Simulation summary

When gallium-doped wurtzite Zn0.67Mg0.33O (4.17% of the cation sites) with 2.08% compensating cation vacancies (stress-free, one quasi-random Zn29Mg16Ga2O48 cell, uniform polarization reversal through the layered hexagonal structure) is calculated with DFT-r2SCAN (remark: the same calculation in r2SCAN+rVV10 missed its lab check; real films switch at far lower fields), the intrinsic coercive field from the path's steepest slope (forward) is 11.9 MV/cm and the intrinsic coercive field from the path's steepest slope (backward) is 10.4 MV/cm.
When polar orthorhombic ZrO2 doped with 6.25% Sc (cation-site basis) with both compensating (1.56%) and uncompensated (3.12%) vacancies on the O sites (stress-free, one quasi-random Zr30Sc2O61 cell, uniform polarization reversal with oxygen crossing the cation planes, through Pbcm) is calculated with DFT-r2SCAN (remark: the same calculation in r2SCAN+rVV10 missed its lab check; real films switch at far lower fields), the intrinsic coercive field from the path's steepest slope (forward) is 14.3 MV/cm and the intrinsic coercive field from the path's steepest slope (backward) is 13.8 MV/cm.
We ran DFT-r2SCAN on wz-GaN:Sr,Hf with 4.17% Sr and 4.17% Hf as percentages of all cation sites (stress-free, one quasi-random Ga44Sr2Hf2N48 cell, uniform polarization reversal through the layered hexagonal structure) (remark: the same calculation in r2SCAN+rVV10 missed its lab check; real films switch at far lower fields) and found that its intrinsic coercive field from the path's steepest slope (forward) is 35.8 MV/cm and its intrinsic coercive field from the path's steepest slope (backward) is 34.5 MV/cm.
When polar orthorhombic (Pca21) ZrO2 with Al on 6.25% of the cation sites and H on 3.12% of the anion sites (stress-free, one quasi-random Zr30Al2O62H2 cell, uniform polarization reversal with oxygen crossing the cation planes, through Pbcm) is calculated with DFT-PBEsol (remark: the same calculation in r2SCAN+rVV10 missed its lab check; real films switch at far lower fields), the intrinsic coercive field from the path's steepest slope (forward) is 14.1 MV/cm and the intrinsic coercive field from the path's steepest slope (backward) is 13.3 MV/cm.
When the polar Pca2₁ phase of Hf0.5Zr0.5O2 with 6.25 cat.% Zn and 6.25 cat.% W (stress-free, one quasi-random Hf14Zr14Zn2W2O64 cell, uniform polarization reversal through the tetragonal structure) is calculated with r2SCAN+rVV10 (remark: this method missed its lab check; real films switch at far lower fields), the intrinsic coercive field from the path's steepest slope (forward) is 7.7 MV/cm and the intrinsic coercive field from the path's steepest slope (backward) is 11.4 MV/cm.
We ran DFT-PBEsol on Nd-doped polar orthorhombic HfO2 (Pca2₁) with Nd on 6.25% of cation sites and charge-compensating vacancies on 1.56% of O sites ((111) film at +2% biaxial strain, one quasi-random Hf30Nd2O63 cell, uniform polarization reversal through the tetragonal structure) (remark: the same calculation in r2SCAN+rVV10 missed its lab check; the tetragonal structure is no minimum here, so the path may pass by others; real films switch at far lower fields) and found that its intrinsic coercive field from the path's steepest slope (forward) is 11.4 MV/cm and its intrinsic coercive field from the path's steepest slope (backward) is 8.3 MV/cm.
We ran DFT (LDA) on polar orthorhombic (Pca21) HfO2 with Y on 12.5% of the cation sites and W on 6.25% of the cation sites (stress-free, one quasi-random Hf26Y4W2O64 cell, uniform polarization reversal through the tetragonal structure) (remark: the same calculation in r2SCAN+rVV10 missed its lab check; probably an upper bound; real films switch at far lower fields) and found that its intrinsic coercive field from the path's steepest slope (forward) is 15.6 MV/cm and its intrinsic coercive field from the path's steepest slope (backward) is 13.0 MV/cm.
When the polar Pca2₁ phase of HfO2 with 3.12 cat.% La and 3.12 cat.% V (stress-free, one quasi-random Hf30LaVO64 cell, uniform polarization reversal with the polar and spacer layers swapping roles) is calculated with DFT-PBEsol (remark: the same calculation in r2SCAN+rVV10 missed its lab check; another path to the same state is lower; real films switch at far lower fields), the intrinsic coercive field from the path's steepest slope (forward) is 12.5 MV/cm and the intrinsic coercive field from the path's steepest slope (backward) is 13.9 MV/cm.
We ran r2SCAN+rVV10 on polar orthorhombic (Pca21) Hf0.5Zr0.5O2 with La on 3.12% of the cation sites and F on 1.56% of the anion sites (stress-free, one quasi-random Zr16Hf15LaO63F cell, uniform polarization reversal with oxygen crossing the cation planes, through Pbcm) (remark: this method missed its lab check; real films switch at far lower fields) and found that its intrinsic coercive field from the path's steepest slope (forward) is 15.0 MV/cm and its intrinsic coercive field from the path's steepest slope (backward) is 15.0 MV/cm.
When indium-doped wurtzite Zn0.67Mg0.33O (4.17% of the cation sites) with 2.08% compensating cation vacancies (stress-free, one quasi-random Zn29Mg16In2O48 cell, uniform polarization reversal through the layered hexagonal structure) is calculated with DFT (LDA) (remark: the same calculation in r2SCAN+rVV10 missed its lab check; real films switch at far lower fields), the intrinsic coercive field from the path's steepest slope (forward) is 8.8 MV/cm and the intrinsic coercive field from the path's steepest slope (backward) is 7.2 MV/cm.
We ran r2SCAN+rVV10 on polar orthorhombic (Pca21) HfO2 with Ca on 6.25% of the cation sites and compensating vacancies on 3.12% of the O sites ((001) film at 0% biaxial strain, one quasi-random Hf30Ca2O62 cell, uniform polarization reversal with oxygen crossing the cation planes, through Pbcm) (remark: this method missed its lab check; real films switch at far lower fields) and found that its intrinsic coercive field from the path's steepest slope (forward) is 19.3 MV/cm and its intrinsic coercive field from the path's steepest slope (backward) is 19.2 MV/cm.
When wz-GaN:Be,Si with 8.33% Be and 8.33% Si as percentages of all cation sites (stress-free, one quasi-random Ga40Be4Si4N48 cell, uniform polarization reversal through the layered hexagonal structure) is calculated with DFT (LDA) (remark: the same calculation in r2SCAN+rVV10 missed its lab check; real films switch at far lower fields), the intrinsic coercive field from the path's steepest slope (forward) is 38.0 MV/cm and the intrinsic coercive field from the path's steepest slope (backward) is 37.6 MV/cm.
When polar orthorhombic HfO2 doped with 3.12% Mg (cation-site basis) with both compensating (1.56%) and uncompensated (1.56%) vacancies on the O sites (stress-free, one quasi-random Hf31MgO62 cell, uniform polarization reversal through the tetragonal structure) is calculated with DFT-r2SCAN (remark: the same calculation in r2SCAN+rVV10 missed its lab check; real films switch at far lower fields), the intrinsic coercive field from the path's steepest slope (forward) is 17.2 MV/cm and the intrinsic coercive field from the path's steepest slope (backward) is 14.2 MV/cm.
When the noncentrosymmetric orthorhombic Pca2₁ polymorph of Hf0.5Zr0.5O2 ((101) film at -3% biaxial strain, one quasi-random Hf16Zr16O64 cell, uniform polarization reversal with oxygen crossing the cation planes, through Pbcm) is calculated with DFT (LDA) (remark: the same calculation in r2SCAN+rVV10 missed its lab check; real films switch at far lower fields), the intrinsic coercive field from the path's steepest slope (forward) is 15.1 MV/cm and the intrinsic coercive field from the path's steepest slope (backward) is 15.1 MV/cm.
When wz-GaN:Zn,W with 12.5% Zn and 4.17% W as percentages of all cation sites (stress-free, one quasi-random Ga40Zn6W2N48 cell, uniform polarization reversal through the layered hexagonal structure) is calculated with r2SCAN+rVV10 (remark: this method missed its lab check; real films switch at far lower fields), the intrinsic coercive field from the path's steepest slope (forward) is 31.0 MV/cm and the intrinsic coercive field from the path's steepest slope (backward) is 31.5 MV/cm.
When wurtzite ZnO with Li on 4.17% of the cation sites and Y on 4.17% of the cation sites (stress-free, one quasi-random Zn44Li2Y2O48 cell, uniform polarization reversal through the layered hexagonal structure) is calculated with r2SCAN+rVV10 (remark: this method missed its lab check; real films switch at far lower fields), the intrinsic coercive field from the path's steepest slope (forward) is 14.2 MV/cm and the intrinsic coercive field from the path's steepest slope (backward) is 14.5 MV/cm.
We ran DFT-r2SCAN on In-doped polar orthorhombic ZrO2 (Pca2₁) with In on 6.25% of cation sites and charge-compensating vacancies on 1.56% of O sites ((111) film at 0% biaxial strain, one quasi-random Zr30In2O63 cell, uniform polarization reversal through the tetragonal structure) (remark: the same calculation in r2SCAN+rVV10 missed its lab check; real films switch at far lower fields) and found that its intrinsic coercive field from the path's steepest slope (forward) is 7.9 MV/cm and its intrinsic coercive field from the path's steepest slope (backward) is 8.5 MV/cm.
When non-centrosymmetric orthorhombic HfO2 (Pca2_1) with a cation-site La fraction of 12.5%, a compensating O-site vacancy fraction of 3.12% and the dopants filling neighbouring cation sheets one at a time perpendicular to the a direction (stress-free, Hf28La4O62 cell, uniform polarization reversal with the polar and spacer layers swapping roles) is calculated with DFT (LDA) (remark: the same calculation in r2SCAN+rVV10 missed its lab check; real films switch at far lower fields), the intrinsic coercive field from the path's steepest slope (forward) is 10.0 MV/cm and the intrinsic coercive field from the path's steepest slope (backward) is 8.0 MV/cm.
When the polar Pca2₁ phase of HfO2 with 6.25 cat.% Ca and 12.5 cat.% Nb (stress-free, one quasi-random Hf26Nb4Ca2O64 cell, uniform polarization reversal with oxygen crossing the cation planes, through Pbcm) is calculated with DFT (LDA) (remark: the same calculation in r2SCAN+rVV10 missed its lab check; real films switch at far lower fields), the intrinsic coercive field from the path's steepest slope (forward) is 17.8 MV/cm and the intrinsic coercive field from the path's steepest slope (backward) is 21.3 MV/cm.
When wz-Al0.75Sc0.25N:Mg,Si with 4.17% Mg and 4.17% Si as percentages of all cation sites (stress-free, one quasi-random Al32Sc12Si2Mg2N48 cell, uniform polarization reversal through the layered hexagonal structure) is calculated with DFT (LDA) (remark: the same calculation in r2SCAN+rVV10 missed its lab check; real films switch at far lower fields), the intrinsic coercive field from the path's steepest slope (forward) is 13.0 MV/cm and the intrinsic coercive field from the path's steepest slope (backward) is 12.6 MV/cm.
We ran DFT-r2SCAN on Y-doped polar orthorhombic Hf0.25Zr0.75O2 (Pca2₁) with Y on 12.5% of cation sites and charge-compensating vacancies on 3.12% of O sites (stress-free, one quasi-random Zr21Hf7Y4O62 cell, uniform polarization reversal with the polar and spacer layers swapping roles) (remark: the same calculation in r2SCAN+rVV10 missed its lab check; a more distorted form of the stress-free polar phase is lower; real films switch at far lower fields) and found that its intrinsic coercive field from the path's steepest slope (forward) is 6.3 MV/cm and its intrinsic coercive field from the path's steepest slope (backward) is 4.3 MV/cm.
When wz-GaN:Ca,Zr with 8.33% Ca and 8.33% Zr as percentages of all cation sites ((0001) film at 0% biaxial strain, one quasi-random Ga40Ca4Zr4N48 cell, uniform polarization reversal through the layered hexagonal structure) is calculated with r2SCAN+rVV10 (remark: this method missed its lab check; real films switch at far lower fields), the intrinsic coercive field from the path's steepest slope (forward) is 34.9 MV/cm and the intrinsic coercive field from the path's steepest slope (backward) is 34.0 MV/cm.
When wz-GaN:Ca,Sn with 12.5% Ca and 12.5% Sn as percentages of all cation sites (stress-free, one quasi-random Ga36Ca6Sn6N48 cell, uniform polarization reversal through the layered hexagonal structure) is calculated with DFT (LDA) (remark: the same calculation in r2SCAN+rVV10 missed its lab check; real films switch at far lower fields), the intrinsic coercive field from the path's steepest slope (forward) is 31.0 MV/cm and the intrinsic coercive field from the path's steepest slope (backward) is 30.4 MV/cm.
We ran DFT-r2SCAN on the polar Pca2₁ phase of Hf0.5Zr0.5O2 with 6.25 cat.% La and 6.25 cat.% Ta ((001) film at +2% biaxial strain, one quasi-random Hf14Zr14La2Ta2O64 cell, uniform polarization reversal with the polar and spacer layers swapping roles) (remark: the same calculation in r2SCAN+rVV10 missed its lab check; real films switch at far lower fields) and found that its intrinsic coercive field from the path's steepest slope (forward) is 19.4 MV/cm and its intrinsic coercive field from the path's steepest slope (backward) is 19.8 MV/cm.
When polar orthorhombic (Pca21) HfO2 with Ce on 12.5% of the cation sites ((001) film at 0% biaxial strain, one quasi-random Hf28Ce4O64 cell, uniform polarization reversal through the tetragonal structure) is calculated with DFT-PBEsol (remark: the same calculation in r2SCAN+rVV10 missed its lab check; real films switch at far lower fields), the intrinsic coercive field from the path's steepest slope (forward) is 13.3 MV/cm and the intrinsic coercive field from the path's steepest slope (backward) is 12.8 MV/cm.
We ran DFT-PBEsol on wurtzite AlN with Ca on 16.7% of the cation sites and Zr on 16.7% of the cation sites ((0001) film at -2% biaxial strain, one quasi-random Al32Ca8Zr8N48 cell, uniform polarization reversal through the layered hexagonal structure) (remark: the same calculation in r2SCAN+rVV10 missed its lab check; real films switch at far lower fields) and found that its intrinsic coercive field from the path's steepest slope (forward) is 32.8 MV/cm and its intrinsic coercive field from the path's steepest slope (backward) is 33.4 MV/cm.
We ran DFT-PBEsol on polar orthorhombic (Pca21) ZrO2 with Al on 3.12% of the cation sites and H on 1.56% of the anion sites (stress-free, one quasi-random Zr31AlO63H cell, uniform polarization reversal through the tetragonal structure) (remark: the same calculation in r2SCAN+rVV10 missed its lab check; real films switch at far lower fields) and found that its intrinsic coercive field from the path's steepest slope (forward) is 9.6 MV/cm and its intrinsic coercive field from the path's steepest slope (backward) is 7.4 MV/cm.
We ran r2SCAN+rVV10 on Zn-doped polar orthorhombic Hf0.5Zr0.5O2 (Pca2₁) with Zn on 3.12% of cation sites and charge-compensating vacancies on 1.56% of O sites ((111) film at +2% biaxial strain, one quasi-random Zr16Hf15ZnO63 cell, uniform polarization reversal with the polar and spacer layers swapping roles) (remark: this method missed its lab check; another path to the same state is lower; real films switch at far lower fields) and found that its intrinsic coercive field from the path's steepest slope (forward) is 13.1 MV/cm and its intrinsic coercive field from the path's steepest slope (backward) is 11.6 MV/cm.
When polar orthorhombic (Pca21) ZrO2 with Al on 6.25% of the cation sites and Ta on 6.25% of the cation sites ((001) film at -2% biaxial strain, one quasi-random Zr28Al2Ta2O64 cell, uniform polarization reversal with the polar and spacer layers swapping roles) is calculated with r2SCAN+rVV10 (remark: this method missed its lab check; real films switch at far lower fields), the intrinsic coercive field from the path's steepest slope (forward) is 10.0 MV/cm and the intrinsic coercive field from the path's steepest slope (backward) is 9.2 MV/cm.
We ran DFT-PBEsol on wz-AlN:Zn,Si with 16.7% Zn and 16.7% Si as percentages of all cation sites ((0001) film at +3% biaxial strain, one quasi-random Al32Zn8Si8N48 cell, uniform polarization reversal through the layered hexagonal structure) (remark: the same calculation in r2SCAN+rVV10 missed its lab check; real films switch at far lower fields) and found that its intrinsic coercive field from the path's steepest slope (forward) is 27.8 MV/cm and its intrinsic coercive field from the path's steepest slope (backward) is 27.9 MV/cm.
We ran DFT-PBEsol on wz-GaN:Mg,Ta with 8.33% Mg and 4.17% Ta as percentages of all cation sites (stress-free, one quasi-random Ga42Mg4Ta2N48 cell, uniform polarization reversal through the layered hexagonal structure) (remark: the same calculation in r2SCAN+rVV10 missed its lab check; real films switch at far lower fields) and found that its intrinsic coercive field from the path's steepest slope (forward) is 32.5 MV/cm and its intrinsic coercive field from the path's steepest slope (backward) is 33.5 MV/cm.
When the polar Pca2₁ phase of ZrO2 with 6.25 cat.% Al and 3.12 cat.% W (stress-free, one quasi-random Zr29Al2WO64 cell, uniform polarization reversal with the polar and spacer layers swapping roles) is calculated with r2SCAN+rVV10 (remark: this method missed its lab check; real films switch at far lower fields), the intrinsic coercive field from the path's steepest slope (forward) is 4.8 MV/cm and the intrinsic coercive field from the path's steepest slope (backward) is 4.4 MV/cm.